{"compound": "amorphous In-Ga-Zn-O (In:Ga:Zn = 3:1:1)", "system": "O atom (neighbours In at 2.02 Å (which has 5 O), In at 2.07 Å (5 O), In at 2.31 Å (5 O); 2.58 Å from the defect) at interstitial H (charge -1; as H on metal; nearest metals Zn at 1.6 Å, In at 2.3 Å, In at 2.6 Å, Zn at 3.7 Å and Ga at 3.7 Å)", "method": "r²SCAN", "remark": "such values missed their lab check; a learned potential made the glass; usually not the lowest form at this charge; includes a lasting rearrangement of the glass", "quadrupole coupling C_Q of ¹⁷O [MHz]": 4.79, "field-gradient asymmetry η": 0.60}
{"compound": "Cu2O (dicopper oxide)", "space_group": "Pn-3m", "system": "N-for-O substitution (N_O), spin-polarized, total moment 2 μB at charge state +1 and 1 μB at charge state 0", "method": "HSE06", "mass-weighted displacement ΔQ between the charge states (+1/0) [amu^½ Å]": 2.40, "largest displacement of an atom between the charge states (+1/0) [Å]": 0.09}
{"compound": "amorphous In-Ga-Zn-O (In:Ga:Zn = 3:2:1)", "system": "O atom (bonded to 1 In, 2 Ga and 1 Zn; 2.44 Å from the defect) at interstitial H (charge -1; as a hydroxyl; nearest metals Ga at 2.4 Å, In at 2.8 Å, Zn at 2.9 Å, Zn at 3.0 Å and Ga at 3.6 Å)", "method": "r²SCAN", "remark": "such values missed their lab check; a learned potential made the glass; it may ionize in a larger cell; metals trap two of the electrons, and in HSE06 such forms are almost never as stable as charge +1; includes a lasting rearrangement of the glass", "quadrupole coupling C_Q of ¹⁷O [MHz]": 2.33, "field-gradient asymmetry η": 0.79}
{"compound": "single oxygen vacancy near the interface between (100)-oriented orthorhombic Hf0.5Zr0.5O2 and the amorphous SiO2 beneath it", "system": "0.7 Å into the orthorhombic Hf0.5Zr0.5O2 from interface 1, at a site bonded to 1 Hf + 1 Zr, Fermi level at the VBM of orthorhombic Hf0.5Zr0.5O2, against O2 molecules", "method": "HISS", "remark": "one site in one model; a lower state of another sort isn't counted; not checked against measurements", "formation energy (charge +2) [eV]": -3.83}
{"compound": "diamond-cubic germanium", "system": "substitutional S adjacent to substitutional B (S_Ge–B_Ge), spin-polarized, total moment 0 μB at charge state +1 and 1 μB at charge state 0", "method": "HISS", "remark": "such values missed their lab check", "emission width at 0 K (hole capture at charge 0) [eV]": 0.13}
{"compound": "OsAl", "space_group": "Pm-3m", "system": "isolated [111] wire in vacuum, 0.57 nm in diameter,, modeled as a periodic Al5Os5 cell of 10 atoms", "method": "PBEsol on rescaled r2SCAN geometries", "remark": "partly reconstructed from the ideal cut; functionals differ widely on its moments", "density of states at the Fermi level [states/(eV atom)]": 0.877}
{"compound": "gas-phase dissociation Sc(NH2)(OEt)2⁻ → Sc(OEt)2⁻ + NH2", "method": "ωB97M-V//ωB97X-D3(BJ)", "remark": "not checked against measurements", "dissociation energy at 0 K [eV]": 3.71}
{"compound": "hydroxylated wurtzite ZnO(0001), with 5.6 bridging OH per nm²", "system": "surface O atom (bonded to H and Zn, and to Ga of the adsorbate; 0.6 Å above the adsorbate-free surface's top heavy atom) beside the adsorbed product of the step O-H* + GaCl3 → O-GaCl2* + HCl, coverage 0.92 per nm²", "method": "PBEsol ΔSCF on r2SCAN+rVV10 geometries", "remark": "its lab check passed, but had no case like this; the slab has an unscreened polarization field; the slab's own field lowers the top's lines by roughly 0.2 eV against the substrate's; the product may have lower forms", "core-level O 1s binding energy (from the vacuum level of the adsorbate-free surface, calibrated to one measured line) [eV]": 535.49, "core-level O 1s binding-energy shift (relative to the substrate's own line) [eV]": 1.97}